First-principles data

| Formula | Symmetry | Case | Functional | Remark | Surface energy σ [J/m^2] |
|---|---|---|---|---|---|
| Ca3Zn2Si4 | C2/m | (110) surface, 7.7 Å film | HSE06 | doubtful: it includes the strain energy of another functional's geometry | 0.95 |